{"formula": "zinc blende gallium arsenide", "case": "Te_As-Te_As pair", "xc": "hybrid DFT (HSE06)", "E_bind (isolated defects minus complex) for EF at the VBM [eV]": -0.29, "E_bind (isolated defects minus complex) for EF at midgap [eV]": -0.29, "E_bind (isolated defects minus complex) for EF at the CBM [eV]": -0.29, "E_bind (isolated defects minus complex) for neutral pair from neutral constituents [eV]": -0.29}
{"formula": "zinc blende Si0.5Ge0.5", "case": "Sb_Si-B_Si pair, ordered arrangement of the alloy atoms", "xc": "hybrid DFT (HSE06)", "remark": "B_Si(-1) can rearrange into a lower defect", "E_bind (isolated defects minus complex) for (B_Si-Sb_Si)^{×} formed from B_Si′ + Sb_Si^{•} [eV]": 0.36}
{"formula": "low quartz (silica)", "case": "V_O-F_O pair", "xc": "DFT (r2SCAN)", "E_bind (isolated defects minus complex) for (F_O-V_O)^{•} formed from F_O^{•} + V_O^{×} [eV]": 0.23, "E_bind (isolated defects minus complex) for (F_O-V_O)′ formed from F_O′ + V_O^{×} [eV]": 0.21}
{"formula": "hexagonal lanthanum oxide", "sg": "P-3m1", "case": "N_O-Ge_La pair", "xc": "hybrid DFT (HSE06)", "remark": "the host may rearrange around Ge_La–N_O(-2)", "E_bind (isolated defects minus complex) for (Ge_La-N_O)′′ formed from Ge_La′ + N_O′ [eV]": 0.52}
{"formula": "alpha-alumina", "sg": "R-3c", "case": "V_Al-Si_Al pair", "xc": "hybrid DFT (HSE06)", "remark": "Si_Al–v_Al(+2) can rearrange into a lower defect; the host may rearrange around Si_Al–v_Al(+2); Si_Al–v_Al can rearrange into a lower defect; the host may rearrange around v_Al(+1); v_Al can rearrange into a lower defect", "E_bind (isolated defects minus complex) for (Si_Al-V_Al)^{••} formed from Si_Al^{•} + V_Al^{•} [eV]": 0.10}
{"formula": "monoclinic hafnium oxide", "sg": "P21/c", "case": "Mg_Hf-Lu_Hf pair", "xc": "hybrid DFT (HSE06)", "remark": "the host may rearrange around Lu_Hf–Mg_Hf(-1)", "E_bind (isolated defects minus complex) for (Lu_Hf-Mg_Hf)′ formed from Lu_Hf′ + Mg_Hf^{×} [eV]": 0.29}
{"formula": "bixbyite indium oxide", "sg": "Ia-3", "case": "V_In-Si_In pair", "xc": "DFT (r2SCAN)", "remark": "the host may rearrange around Si_In–v_In(+3); v_In(+2) can rearrange into a lower defect; the host may rearrange around v_In(+2)", "E_bind (isolated defects minus complex) for (Si_In-V_In)^{•••} formed from Si_In^{•} + V_In^{••} [eV]": 0.75}
{"formula": "InGaZnO4", "sg": "P2/m", "case": "interstitial H next to interstitial H, an ordered alloy", "xc": "PBE0", "E_bind (isolated defects minus complex) for (H_i-H_i)^{••} formed from H_i^{•} + H_i^{•} [eV]": -0.26}
{"formula": "ordered Hf0.5Zr0.5O2", "sg": "Pc", "case": "Y_Hf-Y_Hf pair, ordered arrangement of the alloy atoms", "xc": "DFT (r2SCAN)", "remark": "the host may rearrange around Y_Hf–Y_Hf(+2); the host may rearrange around Y_Hf(+1)", "E_bind (isolated defects minus complex) for (Y_Hf-Y_Hf)^{••} formed from Y_Hf^{•} + Y_Hf^{•} [eV]": -0.25}
{"formula": "disilicon dinitride oxide (Si2N2O)", "sg": "Cmc21", "case": "N_O-F_O pair", "xc": "PBE0", "remark": "F_O–N_O(-2) has rearranged away from the named sites", "E_bind (isolated defects minus complex) for (F_O-N_O)′′ formed from F_O′ + N_O′ [eV]": -0.41}
{"formula": "β-gallium oxide", "case": "Zn_Ga-In_Ga pair", "xc": "DFT (r2SCAN)", "E_bind (isolated defects minus complex) for (In_Ga-Zn_Ga)^{•} formed from In_Ga^{×} + Zn_Ga^{•} [eV]": -0.03, "E_bind (isolated defects minus complex) for (In_Ga-Zn_Ga)^{×} formed from In_Ga^{×} + Zn_Ga^{×} [eV]": -0.01, "E_bind (isolated defects minus complex) for (In_Ga-Zn_Ga)′ formed from In_Ga^{×} + Zn_Ga′ [eV]": 0.01}
{"formula": "diamond cubic Si", "sg": "Fd-3m", "case": "Sb on Si's site next to Se on Si's site", "xc": "hybrid DFT (HSE06)", "E_bind (isolated defects minus complex) for EF at the VBM [eV]": -0.79, "E_bind (isolated defects minus complex) for EF at midgap [eV]": 0.30, "E_bind (isolated defects minus complex) for EF at the CBM [eV]": 0.75, "E_bind (isolated defects minus complex) for neutral pair from neutral constituents [eV]": 0.75}